First-principles data

crystal, symmetry, case, functional, remark, result
monoclinic Cd3Al2GaBi3Te3, Cm, -, HSE06, -, enthalpy of mixing ΔH_mix from the R3m end members CdAlBiTe and CdGaBiTe 1.306 meV atom⁻¹
trigonal Zr2SnPtSe8, P3m1, "neutral platinum on the zirconium site (Pt_Zr) (site 1 of 2), 36-atom cell, from the pure elements", rev-vdW-DF2, doubtful: it includes the strain energy of another functional's geometry, defect formation energy 3.84 eV
tetragonal TiTa4Nb5 (101), P4/mmm, 9.6 Å film, r2SCAN, -, WF 3.66 eV
monoclinic NiAgCu6, Pm, "neutral copper-site vacancy (V_Cu) (next to 4 Ag, 6 Cu and 2 Ni), 32-atom cell, from the pure elements", r²SCAN+rVV10, doubtful: it includes the strain energy of another functional's geometry, defect formation energy 0.91 eV
hexagonal HfV6Ge6, P6/mmm, "tungsten substituting for vanadium (W_V), 1 in 18", r²SCAN+D3(BJ)+SOC, doubtful: it includes the strain energy of another functional's geometry, substitution energy E_sub 1.03 eV
monoclinic Ta2RuPt (001), C2/m, 9.7 Å film, HISS+SOC, -, WF 4.42 eV
monoclinic Na8Cu5O10, Cm, -, EV93, -, average DOS within approximately ±0.4 eV of the Fermi level 0.215 states/eV per atom; near-EF spin polarization 59.26 %; maximum local spin moment 0.478 Bohr magnetons
KRuO3, R-3m, "(10-11) surface, 17.9 Å film", HSE06, -, ionization potential 3.45 eV
cubic ZrPtPd4, F-43m, -, r2SCAN, -, volume per atom 16.2 Å³/atom
monoclinic MgPb6S7, C2/m, -, LAK, doubtful: it includes the strain energy of another functional's geometry, formation enthalpy -0.87 eV atom⁻¹
WRuCu2Al6, Amm2, "(010) surface, 6.4 Å film", r2SCAN, -, surface formation energy 1.48 J/m^2
SrLaCoH6, F-43m, "neutral Co vacancy, 36-atom cell", rev-vdW-DF2, doubtful, total magnetic moment per cell 0.409 Bohr magnetons